DFT results

formula	system	theory	remark	result
amorphous mixed oxide of indium, gallium and zinc in the atomic proportions 2:1:3	O atom (neighbours Zn at 1.89 Å (which has 4 O), Zn at 1.91 Å (4 O), In at 2.19 Å (6 O), Zn at 2.45 Å (5 O); 3.4 Å from the defect) at an O vacancy holding one H (charge 0; as H on metal; the missing O was bonded to 1 In and 2 Zn; nearest metals Zn at 1.9 Å, In at 2.2 Å, Zn at 2.2 Å, In at 2.8 Å and Zn at 3.1 Å)	r²SCAN	a learned potential made the glass; it may ionize in a larger cell; this form is never the stable one in HSE06	l = 0 component of the spin population in the atom's PAW augmentation sphere 0.003 electrons; p-orbital spin population in the atom's PAW sphere 0.038 electrons
a-Ga-Zn-O (cation ratio Ga:Zn = 1:1)	O atom (neighbours Ga at 1.93 Å (which has 4 O), Zn at 1.99 Å (4 O), Ga at 2.06 Å (3 O), Ga at 2.19 Å (5 O); 3.43 Å from the defect) at an O vacancy holding one H (charge 0; as H on metal; the missing O was bonded to 2 Ga and 1 Zn; nearest metals Ga at 1.8 Å, Ga at 1.8 Å, Ga at 3.5 Å, Zn at 3.6 Å and Zn at 3.6 Å)	HSE06 on r²SCAN geometries	a learned potential made the glass; this form is never the stable one in HSE06	l = 0 component of the spin population in the atom's PAW augmentation sphere 0.013 electrons; p-orbital spin population in the atom's PAW sphere 0.071 electrons
In2O3 in the amorphous state	In atom (neighbours O at 2.12, 2.14, 2.18, 2.21, 2.22 and 2.29 Å; nearest metal In at 3.00 Å; 4.63 Å from the defect) at an O vacancy with one H 3.3 Å away (charge 0; as H on metal; the missing O was bonded to 3 In; the metals nearest to the vacant site are In at 1.6 Å, In at 2.1 Å, In at 2.4 Å, In at 3.1 Å and In at 3.8 Å)	r²SCAN	a learned potential made the glass; this form is never the stable one in HSE06	l = 0 component of the spin population in the atom's PAW augmentation sphere 0.003 electrons; p-orbital spin population in the atom's PAW sphere 0.003 electrons; l = 2 spin population in the atom's PAW augmentation sphere 0.002 electrons
InGaZnO4 in the amorphous state	Zn atom (neighbours O at 1.89, 1.91 and 2.05 Å; H at 1.82 Å; nearest metal Zn at 3.17 Å; 1.82 Å from the defect) at an O vacancy with one H 2.7 Å away (charge 0; as H on metal; the missing O was bonded to 1 In, 1 Ga and 1 Zn; the metals nearest to the vacant site are In at 2.0 Å, Zn at 2.1 Å, Zn at 2.3 Å, Zn at 3.1 Å and In at 3.2 Å)	r²SCAN	a learned potential made the glass; the structure isn't a minimum in HSE06; it may ionize in a larger cell; this form is never the stable one in HSE06	l = 0 component of the spin population in the atom's PAW augmentation sphere 0.002 electrons; p-orbital spin population in the atom's PAW sphere 0.009 electrons; l = 2 spin population in the atom's PAW augmentation sphere 0.004 electrons
amorphous mixed oxide of indium, gallium and zinc in the atomic proportions 5:1:3	In atom (neighbours O at 2.07, 2.09, 2.11, 2.20 and 2.23 Å; nearest metal In at 3.21 Å; 5.32 Å from the defect) at an O vacancy holding one H (charge 0; as H on metal; the missing O was bonded to 2 In and 2 Zn; nearest metals Zn at 2.0 Å, In at 2.1 Å, In at 2.1 Å, Zn at 3.2 Å and Zn at 3.5 Å)	r²SCAN	a learned potential made the glass; it may ionize in a larger cell; this form is never the stable one in HSE06	l = 0 component of the spin population in the atom's PAW augmentation sphere 0.003 electrons; p-orbital spin population in the atom's PAW sphere 0.001 electrons; l = 2 spin population in the atom's PAW augmentation sphere 0.001 electrons
amorphous mixed oxide of indium, gallium and zinc in the atomic proportions 1:3:6	Zn atom (neighbours O at 1.90 and 1.91 Å; H at 1.63 Å; nearest metal Ga at 2.69 Å; 1.55 Å from the defect) at an O vacancy holding one H (charge 0; as H on metal; the missing O was bonded to 1 Ga and 3 Zn; nearest metals Zn at 1.6 Å, Ga at 1.8 Å, Zn at 2.2 Å, Zn at 2.7 Å and Zn at 3.5 Å)	LAK on r²SCAN geometries	a learned potential made the glass; this form is never the stable one in HSE06	l = 0 component of the spin population in the atom's PAW augmentation sphere 0.023 electrons; p-orbital spin population in the atom's PAW sphere 0.058 electrons; l = 2 spin population in the atom's PAW augmentation sphere 0.017 electrons
a-Ga-Zn-O (cation ratio Ga:Zn = 1:5)	O atom (neighbours Zn at 1.89 Å (which has 2 O), Zn at 2.00 Å (4 O), Zn at 2.02 Å (4 O), Zn at 2.04 Å (4 O); 3.28 Å from the defect) at an O vacancy holding one H (charge 0; as H on metal; the missing O was bonded to 4 Zn; nearest metals Zn at 1.9 Å, Zn at 2.0 Å, Zn at 2.1 Å, Zn at 2.4 Å and Zn at 3.6 Å)	LAK on r²SCAN geometries	a learned potential made the glass; this form is never the stable one in HSE06	l = 0 component of the spin population in the atom's PAW augmentation sphere 0.005 electrons; p-orbital spin population in the atom's PAW sphere 0.050 electrons
amorphous mixed oxide of indium, gallium and zinc in the atomic proportions 1:1:2	Ga atom (neighbours O at 1.85, 1.86, 1.87 and 1.92 Å; nearest metal Zn at 2.81 Å; 4.06 Å from the defect) at an O vacancy with one H 4.3 Å away (charge 0; as H on metal; the missing O was bonded to 2 In and 2 Zn; the metals nearest to the vacant site are Zn at 1.9 Å, In at 2.1 Å, Zn at 2.2 Å, Zn at 2.6 Å and Zn at 3.2 Å)	r²SCAN	a learned potential made the glass; it may ionize in a larger cell; this form is never the stable one in HSE06	l = 0 component of the spin population in the atom's PAW augmentation sphere 0.006 electrons; p-orbital spin population in the atom's PAW sphere 0.005 electrons; l = 2 spin population in the atom's PAW augmentation sphere 0.001 electrons
a-In-Ga-O (cation ratio In:Ga = 1:2)	O atom (neighbours Ga at 1.87 Å (which has 4 O), Ga at 1.92 Å (4 O), In at 2.13 Å (4 O); 4.08 Å from the defect) at an O vacancy holding one H (charge 0; as H on metal; the missing O was bonded to 4 In; nearest metals In at 2.0 Å, In at 2.3 Å, In at 2.4 Å, Ga at 3.4 Å and Ga at 3.6 Å)	r²SCAN	a learned potential made the glass; it may ionize in a larger cell; this form is never the stable one in HSE06	l = 0 component of the spin population in the atom's PAW augmentation sphere 0.014 electrons; p-orbital spin population in the atom's PAW sphere 0.023 electrons
amorphous In-Ga-Zn oxide (In:Ga:Zn = 1:3:2)	O atom (neighbours Ga at 1.88 Å (which has 4 O), Ga at 1.90 Å (3 O), Ga at 1.91 Å (4 O); 1.79 Å from the defect) at an O vacancy (charge +1; the missing O was bonded to 3 Ga; nearest metals Ga at 2.1 Å, Ga at 2.5 Å, Ga at 2.6 Å, Zn at 2.7 Å and Ga at 3.5 Å)	r²SCAN	a learned potential made the glass; this form is never the stable one in HSE06	l = 0 component of the spin population in the atom's PAW augmentation sphere 0.009 electrons; p-orbital spin population in the atom's PAW sphere 0.058 electrons
amorphous mixed oxide of indium, gallium and zinc in the atomic proportions 3:1:1	Ga atom (neighbours O at 1.87, 1.91 and 1.96 Å; nearest metal Ga at 2.89 Å; 1.64 Å from the defect) with the most spin in its sphere at an O vacancy with one H 2.4 Å away (charge 0; as H on metal; the missing O was bonded to 3 In and 1 Ga; the metals nearest to the vacant site are Ga at 1.6 Å, In at 2.3 Å, In at 2.5 Å, In at 3.6 Å and Ga at 3.8 Å)	LAK on r²SCAN geometries	a learned potential made the glass; it may ionize in a larger cell; this form is never the stable one in HSE06	l = 0 component of the spin population in the atom's PAW augmentation sphere 0.180 electrons; p-orbital spin population in the atom's PAW sphere 0.090 electrons; l = 2 spin population in the atom's PAW augmentation sphere 0.005 electrons
amorphous mixed oxide of indium, gallium and zinc in the atomic proportions 1:4:1	In atom (neighbours O at 2.08, 2.11, 2.12, 2.16 and 2.16 Å; nearest metal Ga at 3.10 Å; 5.75 Å from the defect) at an O vacancy holding one H (charge 0; as H on metal; the missing O was bonded to 1 In, 1 Ga and 1 Zn; nearest metals In at 1.9 Å, Ga at 1.9 Å, Zn at 2.3 Å, Ga at 3.5 Å and Ga at 3.7 Å)	r²SCAN	a learned potential made the glass; it may ionize in a larger cell; this form is never the stable one in HSE06	l = 0 component of the spin population in the atom's PAW augmentation sphere 0.011 electrons; p-orbital spin population in the atom's PAW sphere 0.002 electrons; l = 2 spin population in the atom's PAW augmentation sphere 0.000 electrons
amorphous In-Ga-Zn oxide (In:Ga:Zn = 5:1:6)	In atom (neighbours O at 2.09, 2.15, 2.21, 2.22, 2.24 and 2.63 Å; nearest metal Zn at 3.13 Å; 5.18 Å from the defect) at an O vacancy holding one H (charge 0; as H on metal; the missing O was bonded to 1 In, 1 Ga and 2 Zn; nearest metals Ga at 1.6 Å, In at 2.0 Å, Zn at 2.6 Å, Zn at 2.7 Å and Zn at 2.7 Å)	r²SCAN	a learned potential made the glass; it may ionize in a larger cell; this form is never the stable one in HSE06	l = 0 component of the spin population in the atom's PAW augmentation sphere 0.005 electrons; p-orbital spin population in the atom's PAW sphere 0.002 electrons; l = 2 spin population in the atom's PAW augmentation sphere 0.001 electrons
amorphous Ga-Zn oxide (Ga:Zn = 5:1)	Ga atom (neighbours O at 1.85, 1.88, 1.98 and 2.16 Å; H at 1.62 Å; nearest metal Ga at 2.83 Å; 1.62 Å from the defect) at an O vacancy holding one H (charge 0; as H on metal; the missing O was bonded to 3 Ga and 1 Zn; nearest metals Ga at 1.6 Å, Ga at 1.9 Å, Ga at 2.0 Å, Zn at 2.6 Å and Ga at 3.5 Å)	LAK on r²SCAN geometries	a learned potential made the glass; this form is never the stable one in HSE06	l = 0 component of the spin population in the atom's PAW augmentation sphere 0.022 electrons; p-orbital spin population in the atom's PAW sphere 0.029 electrons; l = 2 spin population in the atom's PAW augmentation sphere 0.004 electrons
a-Ga-Zn-O (cation ratio Ga:Zn = 2:1)	O atom (neighbours Ga at 1.84 Å (which has 3 O), Zn at 1.88 Å (3 O), Zn at 1.97 Å (4 O); 2.92 Å from the defect) at an O vacancy holding one H (charge 0; as H on metal; the missing O was bonded to 3 Ga; nearest metals Ga at 2.2 Å, Ga at 2.3 Å, Ga at 2.4 Å, Ga at 2.7 Å and Zn at 3.0 Å)	r²SCAN	a learned potential made the glass; this form is never the stable one in HSE06	l = 0 component of the spin population in the atom's PAW augmentation sphere 0.007 electrons; p-orbital spin population in the atom's PAW sphere 0.083 electrons
amorphous mixed oxide of indium, gallium and zinc in the atomic proportions 2:3:1	O atom (neighbours In at 2.06 Å (which has 4 O), In at 2.18 Å (5 O), In at 2.20 Å (6 O); 3.26 Å from the defect) at an O vacancy holding one H (charge 0; as H on metal; the missing O was bonded to 2 In and 2 Ga; nearest metals Ga at 2.0 Å, Ga at 2.0 Å, In at 2.5 Å, In at 2.5 Å and In at 3.5 Å)	LAK on r²SCAN geometries	a learned potential made the glass; this form is never the stable one in HSE06	l = 0 component of the spin population in the atom's PAW augmentation sphere 0.005 electrons; p-orbital spin population in the atom's PAW sphere 0.049 electrons
a-In-Ga-O (cation ratio In:Ga = 1:5)	Ga atom (neighbours O at 1.87, 1.87 and 1.89 Å; nearest metal In at 2.95 Å; 1.66 Å from the defect) with the most spin in its sphere at an O vacancy holding one H (charge 0; as H on metal; the missing O was bonded to 1 In and 2 Ga; nearest metals Ga at 1.7 Å, In at 1.9 Å, Ga at 2.3 Å, Ga at 3.3 Å and In at 3.4 Å)	LAK on r²SCAN geometries	a learned potential made the glass; this form is never the stable one in HSE06	l = 0 component of the spin population in the atom's PAW augmentation sphere 0.157 electrons; p-orbital spin population in the atom's PAW sphere 0.114 electrons; l = 2 spin population in the atom's PAW augmentation sphere 0.006 electrons
amorphous In-Ga-Zn oxide (In:Ga:Zn = 1:1:4)	H atom (neighbours Zn at 1.57 Å (which has 3 O), In at 1.95 Å (4 O); nearest O at 2.34 and 2.54 Å) at an O vacancy with one H 3.6 Å away (charge 0; as H on metal; the missing O was bonded to 2 In and 2 Zn; the metals nearest to the vacant site are In at 1.9 Å, In at 2.2 Å, Zn at 2.3 Å, Zn at 2.5 Å and In at 3.5 Å)	HSE06 on r²SCAN geometries	a learned potential made the glass; it may ionize in a larger cell; this form is never the stable one in HSE06	l = 0 component of the spin population in the atom's PAW augmentation sphere 0.001 electrons
amorphous mixed oxide of indium, gallium and zinc in the atomic proportions 1:2:1	In atom (neighbours O at 2.13, 2.15, 2.16, 2.19, 2.20 and 2.26 Å; nearest metal Zn at 2.90 Å; 5.13 Å from the defect) at an O vacancy with one H 3.8 Å away (charge 0; as H on metal; the missing O was bonded to 1 In and 2 Ga; the metals nearest to the vacant site are In at 1.5 Å, Ga at 1.8 Å, Zn at 2.3 Å, Ga at 2.8 Å and Zn at 3.7 Å)	HSE06 on r²SCAN geometries	a learned potential made the glass; this form is never the stable one in HSE06	l = 0 component of the spin population in the atom's PAW augmentation sphere 0.001 electrons; p-orbital spin population in the atom's PAW sphere 0.001 electrons; l = 2 spin population in the atom's PAW augmentation sphere 0.001 electrons
amorphous mixed oxide of indium, gallium and zinc in the atomic proportions 3:2:1	In atom (neighbours O at 2.05, 2.22, 2.29, 2.36, 2.42 and 2.51 Å; nearest metal Zn at 3.04 Å; 2.57 Å from the defect) with the most spin in its sphere at an O vacancy holding one H (charge 0; as H on metal; the missing O was bonded to 4 In; nearest metals In at 2.1 Å, In at 2.1 Å, In at 2.1 Å, In at 2.6 Å and In at 2.9 Å)	LAK on r²SCAN geometries	a learned potential made the glass; it may ionize in a larger cell; this form is never the stable one in HSE06	l = 0 component of the spin population in the atom's PAW augmentation sphere 0.095 electrons; p-orbital spin population in the atom's PAW sphere 0.060 electrons; l = 2 spin population in the atom's PAW augmentation sphere 0.006 electrons
amorphous In-Ga-Zn oxide (In:Ga:Zn = 2:1:1)	O atom (neighbours Ga at 1.88 Å (which has 5 O), In at 2.14 Å (6 O), In at 2.33 Å (6 O), In at 2.44 Å (4 O); 3.51 Å from the defect) at an O vacancy with one H 2.4 Å away (charge 0; as H on metal; the missing O was bonded to 1 In and 2 Ga; the metals nearest to the vacant site are In at 1.8 Å, In at 2.4 Å, Ga at 2.6 Å, Zn at 3.0 Å and Ga at 3.5 Å)	HSE06 on r²SCAN geometries	a learned potential made the glass; this form is never the stable one in HSE06	l = 0 component of the spin population in the atom's PAW augmentation sphere 0.004 electrons; p-orbital spin population in the atom's PAW sphere 0.030 electrons
amorphous In-Zn oxide (In:Zn = 1:2)	Zn atom (neighbours O at 1.92, 1.93 and 1.95 Å; nearest metal In at 2.86 Å; 1.81 Å from the defect) at an O vacancy with one H 2.4 Å away (charge 0; as H on metal; the missing O was bonded to 2 In and 1 Zn; the metals nearest to the vacant site are In at 1.8 Å, Zn at 1.8 Å, In at 2.4 Å, In at 3.1 Å and Zn at 3.7 Å)	HSE06 on r²SCAN geometries	a learned potential made the glass; this form is never the stable one in HSE06	l = 0 component of the spin population in the atom's PAW augmentation sphere 0.025 electrons; p-orbital spin population in the atom's PAW sphere 0.045 electrons; l = 2 spin population in the atom's PAW augmentation sphere 0.013 electrons
a-In-Zn-O (cation ratio In:Zn = 2:1)	H atom (neighbours In at 1.90 Å (which has 3 O), In at 2.00 Å (5 O); nearest O at 2.80 and 2.85 Å) at an O vacancy holding one H (charge 0; as H on metal; the missing O was bonded to 3 In; nearest metals In at 1.8 Å, In at 2.3 Å, In at 2.3 Å, Zn at 3.1 Å and In at 3.5 Å)	LAK on r²SCAN geometries	a learned potential made the glass; it may ionize in a larger cell; this form is never the stable one in HSE06	l = 0 component of the spin population in the atom's PAW augmentation sphere 0.054 electrons
amorphous mixed oxide of indium, gallium and zinc in the atomic proportions 4:2:3	In atom (neighbours O at 2.11, 2.13, 2.14 and 2.22 Å; nearest metal Ga at 3.14 Å; 1.69 Å from the defect) with the most spin in its sphere at an O vacancy with one H 3.5 Å away (charge 0; as H on metal; the missing O was bonded to 1 In, 1 Ga and 2 Zn; the metals nearest to the vacant site are In at 1.7 Å, In at 2.2 Å, In at 2.3 Å, Zn at 2.9 Å and Ga at 3.4 Å)	LAK on r²SCAN geometries	a learned potential made the glass; this form is never the stable one in HSE06	l = 0 component of the spin population in the atom's PAW augmentation sphere 0.078 electrons; p-orbital spin population in the atom's PAW sphere 0.084 electrons; l = 2 spin population in the atom's PAW augmentation sphere 0.007 electrons